Formula & Symmetry & System & Method & Remark & Result \\
\hline
TaW$_{2}$ & #69 & - & DFT-PBEsol & - & density of states within about 0.2 eV of the Fermi level 0.438 states/eV per atom; mean Fermi velocity 7.847 10⁵ m/s \\
WRuO$_{4}$ & #65 & - & DFT-PBE & - & density of states within about 0.2 eV of the Fermi level 0.437 states/eV per atom \\
Ni$_{6}$AuCu$_{2}$Sn$_{3}$ (10-10) & #164 & 3.6 Å thick film & DFT-PBE & - & density of states within about 0.2 eV of the Fermi level 0.626 states/eV per atom \\
PbBi (110) & #123 & 12.5 Å thick film & DFT (r2SCAN) & doubtful: the k-mesh, or the interpolation on it, may be too coarse & density of states within about 0.2 eV of the Fermi level 0.588 states/eV per atom \\
VSi$_{2}$ & - & slab cut parallel to the (0001) plane, approx. thickness 8 Å, Nb instead of the outermost V & revPBE & - & density of states within about 0.2 eV of the Fermi level 0.746 states/eV per atom \\
Pd & - & (001) film, about 10 Å thick, with Cu for the outermost Pd & DFT-PBE & - & density of states within about 0.2 eV of the Fermi level 1.152 states/eV per atom \\
Ag$_{3}$Sb (100) & #59 & 4.8 Å thick film & DFT-PBE & - & density of states within about 0.2 eV of the Fermi level 0.190 states/eV per atom \\
C54 TiGe$_{2}$ (100) & #70 & 4.9 Å thick film & DFT-PBE & - & density of states within about 0.2 eV of the Fermi level 0.517 states/eV per atom \\
W$_{2}$Co$_{2}$BP (010) & #31 & 5.8 Å thick film & DFT-PBEsol & - & density of states within about 0.2 eV of the Fermi level 1.046 states/eV per atom \\
SnMgTiTe$_{4}$ & #160 & atomically thin sheet, 1 monolayer & DFT (LDA) & - & density of states within about 0.2 eV of the Fermi level 0.571 states/eV per atom; spin polarisation near the Fermi level 55.04 %; largest spin moment on one atom 0.528 μB \\
hcp Ag & #194 & - & DFT-PBE & - & density of states within about 0.2 eV of the Fermi level 0.293 states/eV per atom \\
Ba2IrO4 & - & (001) film, about 13 Å thick (on the ordered crystal's own axes), with Pb for the outermost Ba & DFT (r2SCAN) & - & density of states within about 0.2 eV of the Fermi level 0.529 states/eV per atom \\
FeTi$_{2}$S$_{4}$ (001) & #12 & 5.0 Å thick film & DFT-PBE & doubtful & density of states within about 0.2 eV of the Fermi level 0.750 states/eV per atom \\
rock-salt LuS (110) & - & 11.3 Å thick film & DFT-PBEsol & doubtful & density of states within about 0.2 eV of the Fermi level 0.460 states/eV per atom \\
ordered NiGe$_{0.5}$Si$_{0.5}$ (010) & #26 & 17.2 Å thick film & DFT (LDA) & - & density of states within about 0.2 eV of the Fermi level 0.441 states/eV per atom \\
ordered Si$_{1.5}$Ge$_{0.5}$C (100) & #119 & 9.8 Å thick film & DFT-PBEsol & - & density of states within about 0.2 eV of the Fermi level 0.134 states/eV per atom \\
B20 NiSi & P213 & - & DFT-PBEsol & - & density of states within about 0.2 eV of the Fermi level 0.348 states/eV per atom \\
Co$_{3}$Ga (0001) & #194 & 4.0 Å thick film & DFT (r2SCAN) & - & density of states within about 0.2 eV of the Fermi level 0.825 states/eV per atom; spin polarisation near the Fermi level -66.46 %; largest spin moment on one atom 1.885 μB \\
Hf$_{2}$ZrMoPb$_{2}$ (001) & #71 & 7.6 Å thick film & DFT-PBE & - & density of states within about 0.2 eV of the Fermi level 0.612 states/eV per atom \\
PtPdGeSi & P21/m & (001) surface, 6.1 Å film & RPBE & doubtful & density of states within about 0.2 eV of the Fermi level 0.429 states/eV per atom \\
PtNi$_{2}$Al$_{3}$ (100) & #65 & 8.3 Å thick film & DFT-PBEsol & - & density of states within about 0.2 eV of the Fermi level 0.440 states/eV per atom \\
SrPd2Ge2 & I4/mmm & - & DFT-PBEsol & - & density of states within about 0.2 eV of the Fermi level 0.556 states/eV per atom \\
dhcp Al (10-11) & - & 7.8 Å thick film & DFT-PBEsol & - & density of states within about 0.2 eV of the Fermi level 0.433 states/eV per atom \\
Pd6GeSi2 & P-62m & (10-10) surface, 22.7 Å film & DFT-PBEsol & - & density of states within about 0.2 eV of the Fermi level 0.213 states/eV per atom \\